First-principles data

* AlAs, biaxially strained by +2% in the (111) plane, cell otherwise fixed: GFN1-xTB (tight binding) E_strained − E_unstrained 8.108 meV/atom, direction-averaged in-plane stress σip (positive for tension) 2.836 GPa
* h-BN (space group P63/mmc), +2% [1-100] uniaxial strain, lateral dimensions fixed: GFN1-xTB (tight binding) E_strained − E_unstrained 9.328 meV/atom, axial stress under uniaxial loading (tensile positive) 15.98 GPa
* RuLaBa2O6 (space group P-1), +2% [100] uniaxial strain, lateral dimensions fixed: SevenNet-0 (machine-learned potential) E_strained − E_unstrained 2.577 meV/atom, axial stress under uniaxial loading (tensile positive) 2.689 GPa
* pre-perovskite TiPbO3 (space group I4/m), biaxial ε∥ = +1%, (001) plane: CHGNet 0.3.0 (machine-learned potential) E_strained − E_unstrained 0.513 meV/atom, direction-averaged in-plane stress σip (positive for tension) 0.550 GPa
* Ni2CoIrSi4 (space group Pm), biaxially strained by +2.4% in the (001) plane, cell otherwise fixed: GFN1-xTB (tight binding) (remark: doubtful: it relaxed to a cell whose proportions differ from the given one's by over 8%) E_strained − E_unstrained 13.58 meV/atom, direction-averaged in-plane stress σip (positive for tension) 6.012 GPa
* W3ZrHf4C8 (space group Cm), biaxial ε∥ = -2.4%, (001) plane: SevenNet-0 (machine-learned potential) E_strained − E_unstrained 13.78 meV/atom, direction-averaged in-plane stress σip (positive for tension) -8.101 GPa
* ZnMg3O4 (space group R-3m), biaxially strained by -2.25% in the (10-10) plane, cell otherwise fixed: PET-OMat-S+D3(BJ) (machine-learned potential) E_strained − E_unstrained 12.79 meV/atom, direction-averaged in-plane stress σip (positive for tension) -10.01 GPa
* Ga2PbO4 (space group Cc), biaxial ε∥ = +0.75%, (001) plane: PBE E_strained − E_unstrained 0.577 meV/atom, direction-averaged in-plane stress σip (positive for tension) 0.928 GPa
* Ge3Si3N8 (space group C2), -1% biaxial strain in the (010) plane: SevenNet-l3i5 (machine-learned potential) E_strained − E_unstrained 1.951 meV/atom, direction-averaged in-plane stress σip (positive for tension) -2.939 GPa
* wurtzite ZnSe, under uniaxial strain of +0.8% in the [0001] direction: MACE-MPA-0 (machine-learned potential) E_strained − E_unstrained 0.451 meV/atom, axial stress under uniaxial loading (tensile positive) 0.757 GPa
* Fe2AsCl, 2D sheet, uniaxially strained by -1.6% along a shortest lattice vector: PET-OMat-S (machine-learned potential) E_strained − E_unstrained -0.051 meV/atom, 2D uniaxial stress σ (positive in tension) -0.023 N/m
* In6PAs5 (space group Pm), +3% shear strain between [001] and [100]: r²SCAN E_strained − E_unstrained 1.983 meV/atom, τ_shear 0.757 GPa